{"formula": "AlBO3", "sg": "P6322", "xc": "MPB, on r2SCAN with the gap of HSE06", "lower wavelength bound of a waveguide's anomalous-dispersion regime [nm]": 527}
{"formula": "AlYTeO6", "sg": "P-31c", "xc": "MPB, on r2SCAN with the gap of HSE06", "lower wavelength bound of a waveguide's anomalous-dispersion regime [nm]": 570}
{"formula": "BaCdS2", "sg": "R-3m", "xc": "MPB, on r2SCAN with the gap of HSE06", "lower wavelength bound of a waveguide's anomalous-dispersion regime [nm]": 703}
{"formula": "BeB2", "sg": "F-43m", "case": "gap: HSE06", "xc": "MPB, on r2SCAN with the gap of HSE06", "lower wavelength bound of a waveguide's anomalous-dispersion regime [nm]": 927}